First-principles data

- MoIr$_3$O$_8$ [R$\bar{3}$, no. 148], F-on-O substitution (next to 3 Ir), on 1 of 16 sublattice sites: SCAN density of electronic states g(E) within roughly 0.4 eV on either side of the Fermi level 0.362 states/eV per atom
- AuCu3-type UPb$_3$ [Pm$\bar{3}$m, no. 221], neutral antisite Pb on the U sublattice, simulation box of 32 atoms: BLYP (remark: not the ground state) density of electronic states g(E) within roughly 0.4 eV on either side of the Fermi level 1.591 states/eV per atom, spin polarisation near the Fermi level 55.90 %, net spin magnetic moment per cell 17.71 μ_B, largest single-site spin moment (m$_{max}$) 2.455 μ_B
- orthorhombic tungsten monoboride: SOGGA density of electronic states g(E) within roughly 0.4 eV on either side of the Fermi level 0.375 states/eV per atom
- Al2AsSb [Cm]: r2SCAN+rVV10 density of electronic states g(E) within roughly 0.4 eV on either side of the Fermi level 0.273 states/eV per atom
- Ti$_2$TaRu$_6$Al$_3$ [P$\bar{3}$m1, no. 164], neutral Ru vacancy (next to 4 Al, 3 Ta and 1 Ti), simulation box of 36 atoms: DFT (r2SCAN) density of electronic states g(E) within roughly 0.4 eV on either side of the Fermi level 0.605 states/eV per atom
- SnGe$_7$C$_2$ [I$\bar{4}$m2, no. 119], neutral antisite Ge on the C sublattice, simulation box of 50 atoms: DFT-PBEsol density of electronic states g(E) within roughly 0.4 eV on either side of the Fermi level 0.249 states/eV per atom
- CaPd$_3$Si$_2$ [Imm2, no. 44], Y-on-Ca substitution (site 2 of 2), on 1 of 6 sublattice sites: DFT-PBEsol density of electronic states g(E) within roughly 0.4 eV on either side of the Fermi level 0.398 states/eV per atom
- Ba$_2$Ir$_3$O$_9$ [I23, no. 197]: TM density of electronic states g(E) within roughly 0.4 eV on either side of the Fermi level 0.554 states/eV per atom
- Ca$_2$RuAlO$_6$ [Fm$\bar{3}$m, no. 225]: DFT-PBEsol (remark: not the ground state) density of electronic states g(E) within roughly 0.4 eV on either side of the Fermi level 0.360 states/eV per atom, spin polarisation near the Fermi level -3.34 %, largest single-site spin moment (m$_{max}$) 1.097 μ_B
- PtTiNb$_2$S$_8$ [P3m1, no. 156], Hf-on-Nb substitution (site 2 of 2), on 1 of 8 sublattice sites: HSE06+D3(BJ) density of electronic states g(E) within roughly 0.4 eV on either side of the Fermi level 0.243 states/eV per atom
- Sc$_7$In [Fm$\bar{3}$m, no. 225], neutral Sc vacancy (next to 2 In and 10 Sc), simulation box of 32 atoms: hybrid DFT (HSE06) density of electronic states g(E) within roughly 0.4 eV on either side of the Fermi level 0.907 states/eV per atom
- Pt$_5$In [C2/m, no. 12]: SOGGA density of electronic states g(E) within roughly 0.4 eV on either side of the Fermi level 0.918 states/eV per atom
- Ti$_2$FeRh$_2$CuAl$_2$ [P$\bar{4}$m2, no. 115], neutral antisite Ti on the Rh sublattice (site 1 of 2), simulation box of 32 atoms: DFT-PBEsol density of electronic states g(E) within roughly 0.4 eV on either side of the Fermi level 0.593 states/eV per atom, spin polarisation near the Fermi level -1.28 %, net spin magnetic moment per cell 2.463 μ_B, largest single-site spin moment (m$_{max}$) 0.993 μ_B
- V$_4$AuC$_2$S [P$\bar{6}$m2, no. 187]: r2SCAN+rVV10 density of electronic states g(E) within roughly 0.4 eV on either side of the Fermi level 0.627 states/eV per atom
- KNaLiNiO2 [I-4m2]: LDA+U (remark: doubtful: the average over energy may be far from the value at the Fermi level itself, and can even change the other way) density of electronic states g(E) within roughly 0.4 eV on either side of the Fermi level 0.443 states/eV per atom
- TiPd$_7$ [Fm$\bar{3}$m, no. 225]: DFT-PBEsol density of electronic states g(E) within roughly 0.4 eV on either side of the Fermi level 1.031 states/eV per atom
- LaY$_3$Pd$_{12}$ [P4/mmm, no. 123]: r2SCAN+SOC density of electronic states g(E) within roughly 0.4 eV on either side of the Fermi level 0.433 states/eV per atom
- ScAgZn$_2$ [Fm$\bar{3}$m, no. 225]: DFT (r2SCAN) density of electronic states g(E) within roughly 0.4 eV on either side of the Fermi level 0.355 states/eV per atom
- Y2RuNi3Ga4 [P-4m2], Zn substituting for Ga (site 2 of 3), 1 in 16: DFT (r2SCAN) density of electronic states g(E) within roughly 0.4 eV on either side of the Fermi level 0.552 states/eV per atom
- Pd3In [Pm-3m], Be substituting for Pd, 1 in 24: DFT (r2SCAN) density of electronic states g(E) within roughly 0.4 eV on either side of the Fermi level 0.528 states/eV per atom
- Ta$_{12}$MoW$_5$ [P$\bar{1}$, no. 2], short dopant–dopant distance: OFR2 density of electronic states g(E) within roughly 0.4 eV on either side of the Fermi level 0.956 states/eV per atom
- CaRhZn [C2/m], Ga substituting for Zn, 1 in 12: r2SCAN+D3(BJ) density of electronic states g(E) within roughly 0.4 eV on either side of the Fermi level 0.512 states/eV per atom
- K$_8$Na$_3$Tl$_{13}$ [R$\bar{3}$m, no. 166]: r2SCAN+SOC density of electronic states g(E) within roughly 0.4 eV on either side of the Fermi level 0.335 states/eV per atom
- Hf$_2$TaAu [P4/mmm, no. 123], Mn-on-Ta substitution, on 1 of 8 sublattice sites: DFT-PBEsol density of electronic states g(E) within roughly 0.4 eV on either side of the Fermi level 0.927 states/eV per atom
- PuRuB$_4$ [Cmmm, no. 65], Sc-on-Pu substitution, on 1 of 4 sublattice sites: DFT (LDA) (remark: not the ground state) density of electronic states g(E) within roughly 0.4 eV on either side of the Fermi level 0.744 states/eV per atom, spin polarisation near the Fermi level 63.51 %, net spin magnetic moment per cell 13.21 μ_B, largest single-site spin moment (m$_{max}$) 4.030 μ_B
- BaMgSnAs$_2$ [Cc, no. 9]: DFT (r2SCAN) density of electronic states g(E) within roughly 0.4 eV on either side of the Fermi level 0.104 states/eV per atom
- Hf$_2$Ni$_9$As [P4/mmm, no. 123]: DFT (r2SCAN) density of electronic states g(E) within roughly 0.4 eV on either side of the Fermi level 0.437 states/eV per atom
- Zr$_2$Cu$_2$GeSiP$_2$ [P$\bar{4}$m2, no. 115], neutral antisite Ge on the Si sublattice, simulation box of 32 atoms: DFT-PBEsol density of electronic states g(E) within roughly 0.4 eV on either side of the Fermi level 0.168 states/eV per atom
- YPt$_2$Cu [P4/mmm, no. 123], neutral Cu vacancy, simulation box of 32 atoms: SG4 density of electronic states g(E) within roughly 0.4 eV on either side of the Fermi level 0.198 states/eV per atom
- YbGa$_2$Al$_2$ [I4/mmm, no. 139], neutral N interstitial defect, simulation box of 25 atoms: DFT-PBEsol (remark: doubtful) density of electronic states g(E) within roughly 0.4 eV on either side of the Fermi level 1.298 states/eV per atom
- CaFe$_4$Sb$_{12}$ [Im$\bar{3}$, no. 204]: DFT (LDA) density of electronic states g(E) within roughly 0.4 eV on either side of the Fermi level 0.685 states/eV per atom, spin polarisation near the Fermi level -59.01 %, largest single-site spin moment (m$_{max}$) 0.667 μ_B
- ScHf$_2$Mn$_9$ [C2/m, no. 12], neutral O interstitial defect, simulation box of 36 atoms: DFT (r2SCAN) (remark: doubtful) density of electronic states g(E) within roughly 0.4 eV on either side of the Fermi level 0.835 states/eV per atom, spin polarisation near the Fermi level -36.10 %, net spin magnetic moment per cell 71.9 μ_B, largest single-site spin moment (m$_{max}$) 3.575 μ_B